t-phase HfO2 (P42/nmc) doped with 3.12% Ta (cation-site basis) and 1.56% N (anion-site basis), zero pressure, one Hf31TaO63N SQS / r²SCAN+rVV10 (remark: the tetragonal cell is distorted, and is tetragonal only on average; the atoms moved further after the cell was relaxed, which leaves some stress) / density: 10.526 g/cm³
the gas-phase reaction Ta(CF3)Cl4 → Ta(CF3)Cl3 + Cl / a collision-limit estimate on ωB97M(2)//PBE0-D3(BJ) (remark: not checked against measurements) / log10 of an upper bound on the high-pressure rate constant in s⁻¹ (200 °C): -22.7 / log10 of an upper bound on the high-pressure rate constant in s⁻¹ (300 °C): -15.8 / log10 of an upper bound on the high-pressure rate constant in s⁻¹ (400 °C): -10.9
amorphous InGaZnO_x (In/Ga/Zn molar ratio 1/3/6), O atom (neighbours Ga at 1.90 Å (which has 3 O), Ga at 1.90 Å (4 O), Zn at 2.01 Å (4 O); 2.37 Å from the defect) at an O vacancy (charge 0; the missing O was bonded to 1 Ga and 3 Zn; nearest metals Zn at 2.1 Å, Zn at 2.1 Å, Zn at 2.5 Å, Ga at 2.6 Å and Ga at 3.1 Å), 1 eV smearing, energy calibration from the experimental ZnO peak position / r²SCAN with half a core hole (remark: such values missed their lab check; a learned potential made the glass) / onset of the O K-edge absorption (where the cross-section reaches 0.25 Mb): 532.26 eV / centroid of the O K-edge absorption (over 528 to 548 eV): 538.75 eV / peak energy of the O K-edge absorption (1st of 2 peaks): 535.4 eV / peak energy of the O K-edge absorption (2nd of 2 peaks): 543.6 eV
amorphous In-Ga-Zn oxide (In:Ga:Zn = 2:2:1), O atom (neighbours Ga at 1.84 Å (which has 4 O), Zn at 1.94 Å (4 O), Ga at 1.97 Å (5 O)), defect-free, quenched sample 2, 1 eV broadening, energy scale calibrated to ZnO's measured peak / LAK with a full core hole on r²SCAN geometries (remark: not checked against measurements; a learned potential made the glass) / peak cross-section of the O K-edge absorption (1st of 3 peaks): 1.15 Mb / peak cross-section of the O K-edge absorption (2nd of 3 peaks): 0.90 Mb / peak cross-section of the O K-edge absorption (3rd of 3 peaks): 0.68 Mb
wurtzite AlN (P63mc), interstitial N, charge -2, spin 1/2, about Cs symmetry, nucleus: Al with 5 N at 1.92 to 2.06 Å, 1.97 Å from the atom with the most spin / PBEsol on HSE06 geometries (remark: this charge is never the stable one; the sign means little, as η is near 1) / quadrupole coupling eQVzz/h of ²⁷Al: 0.74 MHz
reaction intermediate for Si–O bond cleavage by OH⁻ in the SiO2 cluster model Si(OH)2F-OSiH3 in aqueous solution, no further explicit waters, etchant at 1 mol/L, associative path; at this point: adduct / ωB97M-V/SMD//B3LYP-D4 / Si-O Wiberg bond order (bond to the leaving group): 0.54 / intrinsic atomic orbital charge on the central Si: 1.90 e / intrinsic atomic orbital charge on the leaving O: -1.06 e
hydroxylated m-HfO2(-111) slab with 2.3 singly coordinated and 2.3 bridge-bonded OH groups per nm² of surface, surface Hf atom (bonded to 6 O, and to O of the adsorbate; 1.8 Å below the adsorbate-free surface's top heavy atom; one of 2 alike) beside the adsorbed product of the step OH* + CF3COOH → O2CCF3* + H2O, θ = 0.76 nm⁻² / PBEsol ΔSCF on r²SCAN+rVV10 geometries (remark: its lab check passed, but had no case like this; its calibration, in a metal, may not carry over; the product may have lower forms; less sure for a transition metal in a compound) / core-level Hf 4f7/2 binding energy (from the vacuum level of the adsorbate-free surface, calibrated to one measured line): 21.09 eV
face-centered cubic metallic rhodium, rhodium-vacancy-assisted migration of rhodium-site indium, path: the lowest for long-range travel / PBEsol (remark: this method missed its lab check) / lowest principal value of the saddle's elastic dipole less the ground state's orientation average (positive if it expands the crystal): -1.9 eV / middle principal value of the saddle's elastic dipole less the ground state's orientation average (positive if it expands the crystal): 2.7 eV / highest principal value of the saddle's elastic dipole less the ground state's orientation average (positive if it expands the crystal): 14.6 eV
AbA BaB configuration of single-layer MoSSe atop single-layer MoSe2 with the S face of the S-Mo-Se sandwich in contact, site letters run upward, cations lowercase and anions uppercase, layers constrained to equal in-plane lattice constants / optB86b-vdW (remark: not checked against measurements) / electrostatic potential step (vacuum above minus below): 635.6 mV / interlayer shear mode of rigid layers: 18.3 cm-1 / interlayer breathing mode of rigid layers: 32.5 cm-1
β-silicon nitride (P63/m, hexagonal), diffusion of interstitial indium, path: the lowest for long-range travel along one line, charge +1 / HSE06 (remark: not checked against measurements) / migration barrier: 0.05 eV / migration volume (positive if pressure raises the barrier): 0.0 Å³ / slope of the migration barrier with tensile biaxial strain in the (001) plane: -5 meV/% / slope of the migration barrier with tensile strain under uniaxial stress along [100]: -1 meV/%
O vacancy near the interface of SiO2 on a Si0.75Ge0.25(001) layer strained to the Si lattice, 2.0 Å into the amorphous SiO2 from interface 1, total charge 0, reaction: Si-Si + H2 → Si-H + H-Si / HSE06 (remark: one path at one site in one model; may include a change elsewhere in the stack; the reactants have a lower arrangement; not checked against measurements) / forward barrier: 1.83 eV / reaction energy (final less initial state): -0.65 eV
reaction TiF4* + SiI3* → TiF3* + SiFI3* on Si-terminated C49-TiSi2(021) (axes a < c < b) / harmonic transition-state theory on rev-vdW-DF2 (remark: this method missed its lab check on barriers; the surface itself rearranges; further bonds break past the saddle) / log10 of the backward rate constant in s⁻¹ (300 °C, per site at unit coverages): 11.4
gaseous [(MgBr2)2]⁺, doublet, cation of: magnesium dibromide dimer / ωB97X-D3(BJ) / Mg-Mg distance: 2.876 Å / shortest Mg-Br distance: 2.434 Å
Al substituting for Si at the Σ9 (221)[1-10] symmetric tilt grain boundary in fluorite CoSi2, replacing Si at the most open boundary site, coverage of one solute atom per 1.27 nm² / r2SCAN (remark: not checked against measurements) / segregation energy from a substitutional site in bulk CoSi2 (negative if bound): -0.39 eV
O vacancy in the vicinity of the a-InGaZn4O7/a-HfO2 interface, 6.6 Å into the amorphous InGaZn4O7 from interface 2, total charge 0, reaction: the O vacancy + H2 → 2 H on its cations / r²SCAN+rVV10 (remark: one path at one site in one model; not checked against measurements) / forward barrier: 0.81 eV / reverse barrier: 1.27 eV / reaction energy (final less initial state): -0.46 eV
gaseous GeFCl3, name: trichlorofluorogermane / CCSD(T)//ωB97X-D3(BJ) / vertical ionization energy: 12.38 eV
amorphous HfF4, reaction Hf* + 4 F* + CH3OH(g) → Hf vacancy + HfF3(OCH3)(g) + HF(g) at a top Hf atom (originally bonded to 6 F), 1.39 nm² cell / HSE06-D3(BJ)//r²SCAN+rVV10 (remark: r2SCAN+rVV10 missed its lab check on which materials etch; one site of one small amorphous model) / overall reaction energy per atom removed: 3.04 eV
monoclinic zirconium oxide, defect pair of a nitrogen-for-oxygen substitution and a silicon-for-zirconium substitution, charge +3, on the O site with 3 Zr at 2.05 to 2.16 Å, atom: Si with 4 O at 1.71 to 1.80 Å and 1 N at 1.82 Å, part of the defect / r²SCAN ΔSCF (remark: such values missed their lab check; the frozen core may make Si's shifts 10 to 20% too large) / core-level Si 2p binding-energy shift (relative to Si on Zr's site at charge 0): 0.60 eV / initial-state part of the Si 2p shift (relative to Si on Zr's site at charge 0): 0.81 eV / final-state (screening) part of the Si 2p shift (relative to Si on Zr's site at charge 0): -0.21 eV
gas-phase dissociative ionization e⁻ + AsCl2(SMe) → AsCl2 + SMe⁺ + 2 e⁻ / r²SCAN-D4//ωB97X-D3(BJ) (remark: not checked against measurements) / thermochemical threshold energy at 0 K: 11.50 eV
reaction Ir(C2H4)2(acac)* → Ir(CH3C(O)CC(CH3)O)(C2H4)2* + H* on Ir(211), acac: acetylacetonate / optB88-vdW//rev-vdW-DF2 (remark: this method puts whole depositions too far uphill) / reaction energy (each species adsorbed separately): -1.49 eV
Si-doped polar orthorhombic (Pca2_1) ZrO2 with Si on 6.25% of the cation sites and uncompensated vacancies on 3.12% of the O sites, fully relaxed, one Zr30Si2O62 special quasirandom structure (SQS), single-domain, x_1 along the long axis and x_3 along P, with P referenced to fluorite / LDA (remark: not checked against measurements) / piezoelectric constant e33: -1.40 C/m² / piezoelectric constant e31: -0.77 C/m² / piezoelectric constant e32: -1.07 C/m² / piezoelectric constant e15: -0.02 C/m² / piezoelectric constant e24: 0.81 C/m²
Ta(NH2)I2* dissociation to Ta(NH)I2* + H* over ε-TaN(10-11) with N termination / harmonic transition-state theory on optB88-vdW//rev-vdW-DF2 (remark: the same calculation in rev-vdW-DF2 missed its lab check on barriers) / log10 of the forward rate constant in s⁻¹ (200 °C): 6.1 / log10 of the forward rate constant in s⁻¹ (300 °C): 7.3 / log10 of the forward rate constant in s⁻¹ (400 °C): 8.1 / log10 of the backward rate constant in s⁻¹ (300 °C, per site at unit coverages): -6.2
low-density amorphous InGaZnO4 (4.75 g/cm³), Ga atom (bonded to 4 O; 3.93 Å from the defect) at an O vacancy holding one H (charge -1; as H on metal; the missing O was bonded to 1 Ga and 2 Zn; nearest metals Ga at 1.8 Å, Zn at 2.3 Å, Zn at 2.7 Å, In at 3.1 Å and Ga at 3.8 Å) / LAK on r²SCAN geometries (remark: such values missed their lab check; a learned potential made the glass; metals trap two of the electrons, and in HSE06 such forms are almost never as stable as charge +1) / quadrupole coupling C_Q of ⁷¹Ga: -8.9 MHz
amorphous InGaZnO_x (In/Ga/Zn molar ratio 2/1/1), O atom (bonded to 2 In and 1 Ga; 3.18 Å from the defect) at an O vacancy holding one H (charge +1; as H on metal; the missing O was bonded to 2 In and 2 Zn; nearest metals Zn at 1.8 Å, Zn at 2.0 Å, In at 2.3 Å, In at 2.6 Å and Ga at 3.4 Å) / r2SCAN (remark: such values missed their lab check; a learned potential made the glass) / quadrupole coupling C_Q of ¹⁷O: 5.48 MHz / field-gradient asymmetry η: 0.09